crystal & symmetry & experiment & method & remark & result \\
\hline
zinc metagermanate (ZnGeO3) & Amm2 & - & r2SCAN & signs depend on the cell's orientation & electrons' part of the Pockels coefficient (r33) 0.94 pm/V; electrons' part of the Pockels coefficient (r42) -1.03 pm/V; electrons' part of the Pockels coefficient (r23) -0.88 pm/V; electrons' part of the Pockels coefficient (r51) -0.51 pm/V; electrons' part of the Pockels coefficient (r13) -0.43 pm/V \\
ZnO & P63mc & ZnO (wurtzite, P63mc): formation enthalpy -350.5 kJ/mol, or -1.816 eV/atom (298.15 K) & r2SCAN & - & energy of formation -1.63 eV/atom \\